Calculations on the complex formed by an arsenic atom occupying a silicon lattice site and a fluorine interstitial in α-quartz SiO2 [No. 154] (charge -1, spin 1/2, about C1 symmetry, nucleus: O with 1 Si at 1.60 Å and 1 As at 1.84 Å, 1.84 Å from the atom with the most spin) with HSE (remark: this charge is never the stable one) yield a net p spin on the atom (in its PAW sphere) of 0.104 electrons.